{"compound": "gaseous CH3CH2SS", "method": "ωB97M-V//ωB97X-D3(BJ)", "remark": "not checked against measurements", "adiabatic ionization potential [eV]": 8.41}
{"compound": "gaseous CClBr2I", "system": "name: dibromochloroiodomethane", "method": "CCSD(T)//ωB97X-D3(BJ)", "remark": "not checked against measurements; the ion is at best metastable", "ionization energy (adiabatic, cation rearranged) [eV]": 9.59}